First-principles data

Compound & Space group & Method & Result \\
\hline
Mg4ZnSe5 & R3m & PET-OMat-S (machine-learned potential) & G_VRH 16.68 GPa; Hill Young's modulus EH 44.64 GPa; single-crystal elastic constant C11 72.70 GPa; single-crystal elastic constant C12 34.37 GPa; single-crystal elastic constant C13 29.82 GPa; single-crystal elastic constant C33 79.63 GPa \\
Sc6Cu5Zn & Cmmm & PET-MAD-S 1.6 (machine-learned potential) & G_VRH 41.66 GPa; Hill Young's modulus EH 106.7 GPa; Poisson's ratio (Voigt–Reuss–Hill average) 0.281; polycrystalline longitudinal sound velocity 5.116 km/s; transverse wave speed cT in a polycrystalline solid 2.823 km/s; Debye temperature from elastic constants 362.2 K \\
Pd4AgAu2 & C2/c & EAM (force field) & G_VRH 39.04 GPa; Hill Young's modulus EH 108.8 GPa; highest zone-center phonon frequency of the computed cell 192.5 cm⁻¹; ΔE_mix vs. Immm Pd4Au3 and Immm Pd4Ag3 -4.391 meV per atom; Poisson's ratio (Voigt–Reuss–Hill average) 0.394; polycrystalline longitudinal sound velocity 3.979 km/s \\
Li2SnS3 & Cmc2_1 & MACE-MPA-0+D3(BJ) (machine-learned potential) & G_VRH 15.46 GPa; Hill Young's modulus EH 40.69 GPa; highest zone-center phonon frequency of the computed cell 408.4 cm⁻¹; Poisson's ratio (Voigt–Reuss–Hill average) 0.316; polycrystalline longitudinal sound velocity 4.395 km/s; transverse wave speed cT in a polycrystalline solid 2.279 km/s \\
Na4CuAgCl6 & Cmmm & DFT (r2SCAN) & G_VRH 15.43 GPa; Hill Young's modulus EH 40.08 GPa; highest zone-center phonon frequency of the computed cell 248.8 cm⁻¹; Poisson's ratio (Voigt–Reuss–Hill average) 0.298; polycrystalline longitudinal sound velocity 4.132 km/s; transverse wave speed cT in a polycrystalline solid 2.215 km/s \\
MgVO3 & Cmcm & DFT (PBEsol) & G_VRH 34.61 GPa; Hill Young's modulus EH 94.41 GPa; maximum atom-resolved spin moment 0.754 μB; Poisson's ratio (Voigt–Reuss–Hill average) 0.364 \\
NaLi2TeF & P4/mmm & DFT-LDA & G_VRH 28.64 GPa; Hill Young's modulus EH 70.53 GPa; ΔE_mix vs. Pm-3m Na3TeF and Pm-3m Li3TeF 43.80 meV per atom; Poisson's ratio (Voigt–Reuss–Hill average) 0.231; polycrystalline longitudinal sound velocity 4.615 km/s; transverse wave speed cT in a polycrystalline solid 2.729 km/s \\
Rh5Co & P-3m1 & PET-OMat-S (machine-learned potential) & G_VRH 133.2 GPa; Hill Young's modulus EH 331.6 GPa; single-crystal elastic constant C11 422.0 GPa; single-crystal elastic constant C12 127.3 GPa; single-crystal elastic constant C13 106.1 GPa; single-crystal elastic constant C33 425.2 GPa \\
NbW3 & Immm & MACE-MPA-0 (machine-learned potential) & G_VRH 126.7 GPa; Hill Young's modulus EH 336.9 GPa; highest zone-center phonon frequency of the computed cell 245.0 cm⁻¹; Poisson's ratio (Voigt–Reuss–Hill average) 0.329; polycrystalline longitudinal sound velocity 5.543 km/s; transverse wave speed cT in a polycrystalline solid 2.797 km/s \\
FePtNi & C2 & SevenNet-0 (machine-learned potential) & G_VRH 37.80 GPa; Hill Young's modulus EH 105.2 GPa; Poisson's ratio (Voigt–Reuss–Hill average) 0.392; polycrystalline longitudinal sound velocity 3.990 km/s; transverse wave speed cT in a polycrystalline solid 1.681 km/s; Debye temperature from elastic constants 241.9 K \\